DFT results

- W4PdSi5 (tungsten palladium silicide) [P4/mmm, No. 123]: vdW-DF-C09 density of states within about 0.2 eV of the Fermi level 0.686 states/eV per atom
- PtIrCu2 [Fm-3m]: r2SCAN density of states within about 0.2 eV of the Fermi level 1.654 states/eV per atom, mean Fermi velocity 2.442 10⁵ m/s
- intermetallic Ru2GaAl [P4/mmm, No. 123]: vdW-DF-cx density of states within about 0.2 eV of the Fermi level 0.825 states/eV per atom, mean Fermi velocity 4.490 10⁵ m/s
- AlCuN (aluminum copper nitride) [P4/nmm, No. 129], at 12 GPa: r2SCAN-L density of states within about 0.2 eV of the Fermi level 0.090 states/eV per atom
- La3SnC [I4mm]: LDA density of states within about 0.2 eV of the Fermi level 0.722 states/eV per atom
- TiRhCu2 [I4/mmm]: SCAN density of states within about 0.2 eV of the Fermi level 0.396 states/eV per atom, mean Fermi velocity 4.139 10⁵ m/s
- WV2S2Se4 [Cm, No. 8]: MS0 density of states within about 0.2 eV of the Fermi level 0.204 states/eV per atom, spin polarisation near the Fermi level 4.06 %, largest spin moment on one atom 1.158 μB
- intermetallic Cu3Ga2Al [P4/mmm, No. 123]: PBEsol density of states within about 0.2 eV of the Fermi level 0.260 states/eV per atom, elastic constant C11 134.3 GPa, elastic constant C12 121.3 GPa, elastic constant C13 90.41 GPa, elastic constant C33 228.4 GPa, elastic constant C44 73.55 GPa
- intermetallic W2CrFe [Fm-3m, No. 225]: LDA density of states within about 0.2 eV of the Fermi level 0.856 states/eV per atom, spin polarisation near the Fermi level 36.84 %, largest spin moment on one atom 1.385 μB
- NbRh3 [Pm-3m], -2% biaxial strain in the (111) plane: MS0 density of states within about 0.2 eV of the Fermi level 0.413 states/eV per atom, mean Fermi velocity 6.105 10⁵ m/s, energy relative to the unstrained cell 25.32 meV/atom, mean in-plane stress, positive in tension -14.42 GPa
- CdNiSnSe4 (cadmium nickel tin selenide) [I-4, No. 82]: r2SCAN+rVV10 (remark: not the ground state; doubtful: the run may have ended in a false, metastable or unconverged electronic or spin state) density of states within about 0.2 eV of the Fermi level 0.512 states/eV per atom, spin polarisation near the Fermi level -99.36 %
- Re3S5Te [Cm]: rev-vdW-DF2 density of states within about 0.2 eV of the Fermi level 0.649 states/eV per atom
- Ti2SiC [R3m]: r2SCAN density of states within about 0.2 eV of the Fermi level 0.430 states/eV per atom, mean Fermi velocity 4.744 10⁵ m/s
- intermetallic Mg2GaSn [I4/mmm, No. 139], at the lattice parameters of Mg2AlSn: WC density of states within about 0.2 eV of the Fermi level 0.412 states/eV per atom, mean Fermi velocity 12.57 10⁵ m/s
- TiW2Pt2Al3 [P4mm]: r2SCAN+SOC density of states within about 0.2 eV of the Fermi level 0.445 states/eV per atom
- InGa2BAs4 [R3m, No. 160], biaxially strained by -1.6% in the (0001) plane: optB86b-vdW density of states within about 0.2 eV of the Fermi level 0.035 states/eV per atom